Computed values

Calculations on tetragonal CuPS$_{3}$ (space group P4$_{2}$/mnm, tetragonal) with GAM yield a volume of 23 Å³ per atom.

Calculations on monoclinic La$_{7}$YO$_{12}$ (space group Pm, monoclinic) (-0.8% equibiaxial strain in (001)) with hybrid DFT (HSE06) yield a computed smallest direct gap of 4.053 eV, an energy relative to the unstrained cell of 1.475 meV/atom and a mean in-plane stress, positive in tension of -1.739 GPa.